Computed values

RuCoNi2 in Cc, -1.2% uniaxial strain along [100] by SevenNet-l3i5 (machine-learned potential) => strain-induced change in total energy 1.333 meV per atom, uniaxial stress (+ tensile, − compressive) -3.143 GPa
In2SbI in P63mc, +2% biaxial strain in the (0001) plane, other dimensions held by PET-OMat-S+D3(BJ) (machine-learned potential) => strain-induced change in total energy 4.622 meV per atom, average in-plane stress (tensile positive) 0.893 GPa
Ba4HfO6 in R-3c, +1% biaxial strain in the (0001) plane by PET-OMat-S+D3(BJ) (machine-learned potential) => strain-induced change in total energy 1.795 meV per atom, average in-plane stress (tensile positive) 1.537 GPa
PbSiAs2 in R3m, +1.5% biaxial strain in the (0001) plane by MACE-MPA-0+D3(BJ) (machine-learned potential) => strain-induced change in total energy 1.581 meV per atom, average in-plane stress (tensile positive) 0.624 GPa
FeY2NaO6 in R-3, +3% uniaxial strain along [0001] by PET-OMat-S (machine-learned potential) => strain-induced change in total energy 4.169 meV per atom, uniaxial stress (+ tensile, − compressive) 3.522 GPa
Al2Ga2CdMgO8 in Imm2, -1% uniaxial strain along [100] by CHGNet 0.3.0 (machine-learned potential) => strain-induced change in total energy 0.454 meV per atom, uniaxial stress (+ tensile, − compressive) -1.397 GPa
GeSi7 in P-43m, -2.4% biaxial strain in the (001) plane by PET-MAD-S 1.6 (machine-learned potential) => strain-induced change in total energy 10.96 meV per atom, average in-plane stress (tensile positive) -3.716 GPa
Sn2Co3Mn3 in Amm2, -3% biaxial strain in the (001) plane by r²SCAN (remark: doubtful) => strain-induced change in total energy 16.86 meV per atom, average in-plane stress (tensile positive) -6.255 GPa
SiO2 in P6222, +1% biaxial strain in the (11-20) plane by PET-MAD-S 1.6 (machine-learned potential) => strain-induced change in total energy 1.775 meV per atom, average in-plane stress (tensile positive) 2.072 GPa
W2S3Se in Cm, +2% biaxial strain in the (100) plane by DFT-LDA (remark: doubtful: it includes the strain energy of another functional's geometry) => strain-induced change in total energy 21.44 meV per atom
TaNbAs2 in Imm2, +1% biaxial strain in the (001) plane, other dimensions held by GGA-PBEsol => strain-induced change in total energy 4.545 meV per atom, average in-plane stress (tensile positive) 4.343 GPa
PbCl2, sheet, +0.5% uniaxial strain along a shortest lattice vector by PET-OMAD-S (machine-learned potential) => strain-induced change in total energy 0.052 meV per atom, σ2D (uniaxial, tensile positive) 0.068 N/m
FeNiO2 in P4/mmm, -2.25% biaxial strain in the (001) plane by MACE-MPA-0 (machine-learned potential) => strain-induced change in total energy 9.462 meV per atom, average in-plane stress (tensile positive) -7.069 GPa
CuAu-ordered Ga2AsSb in P-4m2, -0.5% uniaxial strain along [001] by GGA-PBEsol => strain-induced change in total energy 0.127 meV per atom, uniaxial stress (+ tensile, − compressive) -0.333 GPa
GaTiSb in Fdd2, +2.25% shear strain between [001] and [010] by MACE-MPA-0 (machine-learned potential) => strain-induced change in total energy 0.806 meV per atom, shearing stress 0.639 GPa
AlYO3 in R-3, +1% biaxial strain in the (0001) plane by PET-OMAD-S (machine-learned potential) => strain-induced change in total energy 2.898 meV per atom, average in-plane stress (tensile positive) 4.027 GPa
ZnHgSSe in R3m, +3% biaxial strain in the (0001) plane by r²SCAN => strain-induced change in total energy 13.87 meV per atom, average in-plane stress (tensile positive) 2.978 GPa
Au4Pd in C2/m, -3% biaxial strain in the (010) plane by GGA-PBEsol (remark: doubtful) => strain-induced change in total energy 14.20 meV per atom
AlInCu2O4 in C2/m, -1% biaxial strain in the (001) plane by RPBE => strain-induced change in total energy 1.997 meV per atom, average in-plane stress (tensile positive) -2.544 GPa
ZrHfO4 in Pmmn, +1.6% biaxial strain in the (001) plane, other dimensions held by GGA-PBE => strain-induced change in total energy 9.465 meV per atom, average in-plane stress (tensile positive) 8.521 GPa
YScInN3 in P-3m1, +3% biaxial strain in the (0001) plane, other dimensions held by GGA-PBE (remark: doubtful) => strain-induced change in total energy 28.60 meV per atom
Co4V3TiSi4 in Pm, -0.8% uniaxial strain along [100] by PET-OMat-S (machine-learned potential) => strain-induced change in total energy 0.495 meV per atom, uniaxial stress (+ tensile, − compressive) -1.610 GPa
Se in P3121, -1.5% biaxial strain in the (0001) plane by PET-OMAD-S+D3(BJ) (machine-learned potential) => strain-induced change in total energy 1.559 meV per atom, average in-plane stress (tensile positive) -0.783 GPa
ferroelectric NbLiO3 in R3c, -1% biaxial strain in the (10-10) plane by GGA-PBEsol => strain-induced change in total energy 1.864 meV per atom, average in-plane stress (tensile positive) -2.543 GPa